First-principles data

| formula | space group | case | theory | nearest-neighbour distance d$_{NN}$ of Sc (neighbour: O), charge +1 [Å] | distance of the Sc atom from the lattice site, charge +1 [Å] |
|---|---|---|---|---|---|
| monoclinic ZrO2 | P21/c | Sc on Zr's site | DD-RSH-CAM | 2.07 | 0.22 |